With r2SCAN on HSE06 geometries, we obtain for a sulfur substitutional on nitrogen neighboring a missing boron atom in c-BN (charge +1, spin 1/2, about Cs symmetry, nucleus: B with 4 N at 1.53 to 1.56 Å, 1.53 Å from the atom with the most spin, mean of 2 alike) (remark: may be spin-contaminated; in a test radical the isotropic part was over 25% off the all-electron value) an isotropic ¹¹B hyperfine coupling constant of -19.7 MHz and an axial part b of the boron-11 hyperfine tensor (where A∥ = a + 2b) of 1.95 MHz.